Calculated properties

GdB2C in P4_2/mbc, #135
functional: r2SCAN
remark: the magnetic order is undecided
maximum local moment m_max: 6.97 μB
J_s: 0.00 T
magnitude of the spin polarization at the Fermi level: 0.00 %
E(lowest non-FM order) − E(FM): -3 meV per magnetic atom

Cs2HgO2 in I4/mmm, #139
functional: r2SCAN
crystallographic density D_x: 5.83 g/cm³
formation energy ΔE_cp relative to the most competing phases: -238 meV per atom
cohesion energy: 2.66 eV atom⁻¹

GaSn3As5 in P2_1, #4
functional: r2SCAN+rVV10
cell volume per atom: 23.9 Å3/atom

ThVO4 in Cmc2_1, #36
functional: HSE06
total magnetic moment per atom: 0.00 μB per atom